clean Ir(111), surface Ir atom (bonded to 9 Ir, and to Al of the adsorbate; level with the adsorbate-free surface's top heavy atom) beside the adsorbed product of the step AlHMe2 → AlMe2* + H*, coverage 0.98 per nm² by r2SCAN ΔSCF on r2SCAN+rVV10 geometries (remark: its lab check passed, but had no case like this; the product may have lower forms) → core-level Ir 4f7/2 binding energy (from the Fermi level, calibrated to one measured line) 60.31 eV, core-level Ir 4f7/2 binding-energy shift (relative to the substrate's own line) -0.50 eV, initial-state part of the Ir 4f7/2 shift (relative to the substrate's own line) -0.59 eV, final-state (screening) part of the Ir 4f7/2 shift (relative to the substrate's own line) 0.09 eV